We ran ωB97M-V/SMD//B3LYP-D4 with no outer waters on the conversion of [WO$_2$(OH)$_2$(H$_2$O)$_2$] to [WO$_2$(C$_6$H$_5$O)(OH)(H$_2$O)$_2$] in water with uptake of C$_6$H$_6$O and release of H$_2$O (ligand, in any protonation state: phenolate) (remark: not checked against measurements, and ωB97M-V/SMD's mean absolute error on binding constants is 8.1 log units) and found that its log K at 25 °C is -2.1 and its Δ$_r$G⦵(25 °C) is 11.8 kJ/mol.
When the reaction of [Ti(OH)$_4$(H$_2$O)$_2$] with C$_2$H$_5$NO$_2$ in water to give [Ti(C$_2$H$_4$NO$_2$)(OH)$_3$(H$_2$O)] and 2 H$_2$O (ligand, in any protonation state: glycinate) is calculated with PBE0-D3(BJ)/SMD//B3LYP-D4 with 12 explicit outer waters (remark: not checked against measurements, and ωB97M-V/SMD's mean absolute error on binding constants is 1.8 log units), the log K at 25 °C is 7.6.
We ran r²SCAN-D4/SMD//B3LYP-D4 with 12 explicit outer waters on the aqueous equilibrium [TaO(OH)3(H2O)2] + H4SiO4 ⇌ [Ta(H3SiO4)(OH)4(H2O)] + H2O (ligand, in any protonation state: silicate) (remark: not checked against measurements, and ωB97M-V/SMD's mean absolute error on binding constants is 1.8 log units) and found that its log K at 25 °C is 2.9.
When the equilibrium in water between reactants [WO$_2$F$_3$(H$_2$O)]⁻ + HF and products [WOF$_4$(OH)]⁻ + H$_2$O is calculated with PBE0-D3(BJ)/SMD//B3LYP-D4 with no outer waters (remark: not checked against measurements, and ωB97M-V/SMD's mean absolute error on binding constants is 8.1 log units), the log K at 25 °C is 2.9.
When the reaction of [TaO(OH)$_3$(H$_2$O)$_2$] with C$_2$H$_8$O$_7$P$_2$ in water to give [Ta(C$_2$H$_6$O$_7$P$_2$)(OH)$_3$(H$_2$O)] and 2 H$_2$O (ligand, in any protonation state: 1-hydroxyethane-1,1-diphosphonate) is calculated with PBE0-D3(BJ)/SMD//B3LYP-D4 with 12 explicit outer waters (remark: not checked against measurements, and ωB97M-V/SMD's mean absolute error on binding constants is 1.8 log units), the log K at 25 °C is 10.7.
When [MoO$_4$]²⁻(aq) + H$_2$O$_2$(aq) ⇌ [MoO$_3$(O$_2$)]²⁻(aq) + H$_2$O (ligand, in any protonation state: peroxide) is calculated with PBE0-D3(BJ)/SMD//B3LYP-D4 with no outer waters (remark: not checked against measurements, and ωB97M-V/SMD's mean absolute error on binding constants is 8.1 log units), the log K at 25 °C is 2.0.
We ran PBE0-D3(BJ)/SMD//B3LYP-D4 with 12 explicit outer waters on the aqueous equilibrium [MoO3(OH)]⁻ + C2H4O2 ⇌ [MoO3(C2H3O2)(H2O)]⁻ (ligand, in any protonation state: acetate) (remark: not checked against measurements, and ωB97M-V/SMD's mean absolute error on binding constants is 1.8 log units) and found that its log K at 25 °C is -4.3.
We ran PBE0-D3(BJ)/SMD//B3LYP-D4 with 12 explicit outer waters on the equilibrium in water between reactants [TaO(OH)$_4$(H$_2$O)]⁻ + HF and products [TaF(OH)$_5$]⁻ + H$_2$O (remark: not checked against measurements, and ωB97M-V/SMD's mean absolute error on binding constants is 1.8 log units) and found that its log K at 25 °C is 6.2.
When the aqueous equilibrium [HfF(OH)(H2O)5]²⁺ + HF ⇌ [HfF2(H2O)6]²⁺ is calculated with LC-ωPBE-D3(BJ)/SMD//B3LYP-D4 with no outer waters (remark: not checked against measurements, and ωB97M-V/SMD's mean absolute error on binding constants is 8.1 log units), the log K at 25 °C is 8.0.
When [Ge(OH)$_6$]²⁻(aq) + H$_2$O$_2$(aq) ⇌ [Ge(HO$_2$)(OH)$_5$]²⁻(aq) + H$_2$O (ligand, in any protonation state: peroxide) is calculated with ωB97M-V/C-PCM//B3LYP-D4 with no outer waters (remark: not checked against measurements, and ωB97M-V/SMD's mean absolute error on binding constants is 8.1 log units), the log K at 25 °C is 5.1.
When the reaction of [TaO(OH)$_3$(H$_2$O)$_2$] with C$_2$H$_6$O$_2$ in water to give [Ta(C$_2$H$_4$O$_2$)(OH)$_3$(H$_2$O)] and 2 H$_2$O (ligand, in any protonation state: ethylene glycol) is calculated with PBE0-D3(BJ)/SMD//B3LYP-D4 with no outer waters (remark: not checked against measurements, and ωB97M-V/SMD's mean absolute error on binding constants is 8.1 log units), the log K at 25 °C is 5.2.
We ran ωB97M-V/C-PCM//B3LYP-D4 with no outer waters on the equilibrium in water between reactants [VO$_2$F(OH)]⁻ + HF and products [VO$_2$F$_2$]⁻ + H$_2$O (remark: not checked against measurements, and ωB97M-V/SMD's mean absolute error on binding constants is 8.1 log units) and found that its log K at 25 °C is 6.7.
When the equilibrium in water between reactants [NbOF$_2$(OH)$_2$(H$_2$O)]⁻ + HF and products [NbOF$_3$(OH)(H$_2$O)]⁻ + H$_2$O is calculated with r²SCAN-D4/SMD//B3LYP-D4 with 12 explicit outer waters (remark: not checked against measurements, and ωB97M-V/SMD's mean absolute error on binding constants is 1.8 log units), the log K at 25 °C is 2.7.
We ran r²SCAN-D4/SMD//B3LYP-D4 with no outer waters and a literature proton hydration energy on the ligand exchange [NbO(OH)3(H2O)2] + Cl⁻ + H⁺ ⇌ [NbOCl(OH)2(H2O)2] + H2O in water (remark: not checked against measurements, and ωB97M-V/SMD's mean absolute error on binding constants is 8.1 log units) and found that its log K at 25 °C is 8.6.
When the complexation equilibrium [ZrCl$_2$(OH)$_2$(H$_2$O)$_2$] + H⁺ + Cl⁻ ⇌ [ZrCl$_3$(OH)(H$_2$O)$_2$] + H$_2$O in aqueous medium is calculated with DLPNO-CCSD(T)/CBS//B3LYP-D4 plus ωB97M-V/SMD solvation with no outer waters and a literature proton hydration energy (remark: not checked against measurements, and ωB97M-V/SMD's mean absolute error on binding constants is 8.1 log units), the log K at 25 °C is 7.3.
When the aqueous equilibrium [MoO2F3(OH)]²⁻ + HF ⇌ [MoO2F4]²⁻ + H2O is calculated with ωB97M-V/SMD//B3LYP-D4 with no outer waters (remark: not checked against measurements, and ωB97M-V/SMD's mean absolute error on binding constants is 8.1 log units), the log K at 25 °C is 8.1 and the Δ$_r$G⦵(25 °C) is -46.0 kJ/mol.
When the reaction [Zr(OH)$_2$(H$_2$O)$_6$]²⁺ + NH$_3$ ⇌ [Zr(NH$_3$)(OH)$_2$(H$_2$O)$_5$]²⁺ + H$_2$O in aqueous solution is calculated with ωB97M-V/C-PCM//B3LYP-D4 with no outer waters (remark: not checked against measurements, and ωB97M-V/SMD's mean absolute error on binding constants is 8.1 log units), the log K at 25 °C is 3.0.
When the conversion of [MoO$_2$(C$_2$H$_4$NO$_2$)(OH)(H$_2$O)] to [MoO$_2$(C$_2$H$_4$NO$_2$)(C$_2$H$_5$NO$_2$)(OH)] in water with uptake of C$_2$H$_5$NO$_2$ and release of H$_2$O (ligand, in any protonation state: glycinate) is calculated with ωB97M-V/C-PCM//B3LYP-D4 with no outer waters (remark: not checked against measurements, and ωB97M-V/SMD's mean absolute error on binding constants is 8.1 log units), the log K at 25 °C is 5.8.
When ligand substitution in aqueous medium ([Zr(OH)$_4$(H$_2$O)$_2$] + H⁺ + HCO$_3$⁻ ⇄ [Zr(CO$_3$)(OH)$_2$(H$_2$O)$_3$] + H$_2$O) (ligand, in any protonation state: carbonate) is calculated with DLPNO-CCSD(T)/CBS//B3LYP-D4 plus ωB97M-V/SMD solvation with no outer waters and a literature proton hydration energy (remark: not checked against measurements, and ωB97M-V/SMD's mean absolute error on binding constants is 8.1 log units), the log K at 25 °C is 13.6.
When the aqueous equilibrium [SiO2F2]²⁻ + HF + H2O ⇌ [SiF3(OH)3]²⁻ is calculated with PBE0-D3(BJ)/SMD//B3LYP-D4 with 12 explicit outer waters (remark: not checked against measurements, and ωB97M-V/SMD's mean absolute error on binding constants is 1.8 log units), the log K at 25 °C is -0.2.
We ran ωB97M-V/C-PCM//B3LYP-D4 with no outer waters on [NbO(OH)3(H2O)2](aq) + C6H8O7 ⇌ [Nb(C6H6O7)(OH)3](aq) + 3 H2O (ligand, in any protonation state: citrate) (remark: not checked against measurements, and ωB97M-V/SMD's mean absolute error on binding constants is 8.1 log units) and found that its log K at 25 °C is 8.6.
When the aqueous equilibrium [WO(O2)2(H2O)2] + H2O2 ⇌ [WO(HO2)(H2O2)(O2)(OH)] + H2O (ligand, in any protonation state: peroxide) is calculated with LC-ωPBE-D3(BJ)/SMD//B3LYP-D4 with no outer waters (remark: not checked against measurements, and ωB97M-V/SMD's mean absolute error on binding constants is 8.1 log units), the log K at 25 °C is -5.8.
We ran ωB97M-V/SMD//B3LYP-D4 with 12 explicit outer waters on [SiO$_2$(OH)$_2$]²⁻(aq) + C$_2$H$_6$O$_2$(aq) ⇌ [SiO$_2$(C$_2$H$_5$O$_2$)(OH)]²⁻(aq) + H$_2$O (ligand, in any protonation state: ethylene glycol) (remark: not checked against measurements, and ωB97M-V/SMD's mean absolute error on binding constants is 1.8 log units) and found that its log K at 25 °C is 0.7 and its Δ$_r$G⦵(25 °C) is -3.8 kJ/mol.
We ran r²SCAN-D4/SMD//B3LYP-D4 with 12 explicit outer waters on the aqueous equilibrium [TaO(OH)4(H2O)]⁻ + C4H6O6 ⇌ [Ta(C4H3O6)(OH)3]⁻ + 3 H2O (ligand, in any protonation state: L-tartrate) (remark: not checked against measurements, and ωB97M-V/SMD's mean absolute error on binding constants is 1.8 log units) and found that its log K at 25 °C is 14.6.